Computed values

According to DFT-LDA, (Al, Nb) co-doped Ruddlesden-Popper Sr₅Ti₄O₁₃ (1 Al and 1 Nb on Ti sites per 2 formula units) (lowest-energy arrangement found, stress-free, space group C2, axes of the ideal Ruddlesden-Popper cell with a ≤ b, single domain at 0 K, clamped strain) (remark: the same calculation in r2SCAN+rVV10 missed its lab check) has an εr along b between E = −1 and +1 MV/cm of 96.5, a b-axis polarisation at 1 MV/cm relative to zero field of 8.46 μC/cm2 and a stored energy density at 1 MV/cm along the b axis of 3.85 J/cm³.
According to r2SCAN+rVV10 with PBEsol's Born charges and ε∞, BaZrO₃ perovskite (fully relaxed, space group I4/mcm, pseudocubic a ≤ b ≤ c, single-domain response at constant strain, 0 K) (remark: not checked against measurements; its symmetry isn't settled) has an εr along b between E = −1 and +1 MV/cm of 48.4, a b-axis polarisation at 1 MV/cm relative to zero field of 4.20 μC/cm2 and a stored energy density at 1 MV/cm along the b axis of 2.09 J/cm³.